Computed values

Formula & Case & Functional & Remark & Energy relative to AbA BcB stacking [meV per unit cell] & Interlayer spacing between the facing atomic planes [Å] & Electrostatic potential step (vacuum above minus below) [mV] & Interlayer shear mode of rigid layers [cm-1] & Interlayer breathing mode of rigid layers [cm-1] \\
\hline
monolayer H-WSTe (Te-W-S from bottom to top) on monolayer WSe2 with AbA CaC stacking & atomic planes listed from the bottom, A/B/C for anions, layers strained to share one in-plane unit cell & LDA & not checked against measurements & -9.82 & 3.252 & -1208.2 & 17.0 & 25.1 \\